Crystal & System & Theory & Remark & Parent-crystal energy at the film's strain, referenced to the bulk monoclinic P21/c phase at zero strain [meV per cation] \\
\hline
free-standing (110) slab of tetragonal (P42/nmc) HfO$_{2}$ with 6 cation layers & indexing cell 3.6 × 3.6 × 5.2 Å, biaxial strain: -3%, adsorbates: none & r2SCAN+rVV10 & not checked against measurements & 225.2 \\